Simulation summary

Compound	Symmetry	Case	Functional	Remark	Result	measured
tetragonal YOCl	P4/nmm	(100) surface, 3.9 Å film	PBE0@PBE	-	ionization energy 8.81 eV	-
Li5Al4 intermetallic	P-3m1	-	GGA-PBE	-	calculated bandgap 0.00 eV	-
anatase HfO2	-	-	r2SCAN+rVV10	-	calculated bandgap 4.92 eV	HfO2 (phase not stated): band gap = 5.8 eV (approximate value)
Na2HCl(11-20) surface	R-3m	7.4 Å thick	HSE06@PBE	-	electron affinity 1.31 eV	-
In2AlGaP4 (indium aluminum gallium phosphide)	Cm	-	MACE-MPA-0 (machine-learned potential)	-	volume per atom 23.6 Å3/atom	-
Ta3Si5Ge	C2	-	MACE-MPA-0 (machine-learned potential)	-	bulk modulus B_0 237 GPa	-
MgCd2S3	Pmn21	(100) surface, 8.2 Å film	HSE06@PBE	-	calculated smallest direct gap 3.102 eV	-
In2AlPAs2	P3m1	-	revPBE	-	electron effective mass 0.04 m0	-
HfZrN2Cl2	C2/m	-	PET-OMat-S+D3(BJ) (machine-learned potential)	-	volume per atom 17.0 Å3/atom	-
TiTaC2	R-3m	-	GGA-PBE	-	N(E) within ~0.2 eV of E_F 0.286 states/eV per atom	-
HfTiGeSi3	C2	-	PET-OMat-S (machine-learned potential)	-	volume per atom 15.7 Å3/atom	-
Mg2SnSiN4(1 0 0) surface	I-4	7.1 Å thick	GGA-PBEsol	doubtful: the cells may differ in a second way, such as a distortion that only some of them made, so their differences needn't come from the stated change	work function Φ 5.42 eV	-
In2GaAl2P5 (indium gallium aluminum phosphide)	Cm	(0 1 0) facet, 8.0 Å thick	HSE06@PBE	-	calculated smallest direct gap 2.354 eV	-
chalcopyrite CuInSe2(1 1 0) surface	-	4.1 Å thick	GGA-PBEsol	-	specific surface energy 0.36 J/m^2	-
NbSSe	P-3m1	-	vdW-DF-cx	-	N(E) within ~0.2 eV of E_F 0.887 states/eV per atom	-
Ti2GeO6	C2	-	LAK	doubtful: it includes the strain energy of another functional's geometry	ΔH_f -2.76 eV atom⁻¹	-
Hf2ZrGeSi2N8	C2	-	GGA-PBEsol	-	volume per atom 11.9 Å3/atom	-
NbWMo2S8 (niobium tungsten molybdenum sulfide)	P1	Bi-for-S substitution (site 6 of 8), site fraction 1/16	GGA-PBEsol	doubtful: it includes the strain energy of another functional's geometry	substitution energy E_sub 1.96 eV	-
LaYNb2O8	C2	neutral La interstitial, 24-atom cell	GGA-PBE	doubtful	net magnetic moment of the simulation cell (spin only) 0.926 Bohr magnetons	-
Hf2TaNbTe8	C2/m	-	MS2	doubtful: it includes the strain energy of another functional's geometry	ΔH_mix relative to HfTaTe4 (P2/m) and HfNbTe4 (P2/m) -0.247 meV/atom	-
Hf2ZrNbO8 (hafnium zirconium niobium oxide)	Amm2	neutral vacancy on the O sublattice (site 5 of 6), supercell size: 24 atoms, reference: pure elements	GGA-PBEsol	-	formation enthalpy 5.15 eV	-
ZrTiSeS5	Pm	freestanding sheet, 1-layer slab	DFT-LDA	doubtful	ionization energy 5.94 eV	-
rock-salt YN	Fm-3m	(001) surface, 4.9 Å film	RPBE	-	calculated bandgap 0.65 eV	bulk YN (Fm-3m): band gap = 1.5 eV
HfZrS4 (hafnium zirconium sulfide)	-	Ta-for-Hf substitution in a sheet, dopant: Ta, 25%	GGA-PBEsol	-	work function Φ 5.36 eV	-